Crystal  Space group  Method  Volume [Å³/atom]
Hf$_3$TiNi$_4$Ga$_2$Bi$_2$  C2  DFT (PBEsol)  17.6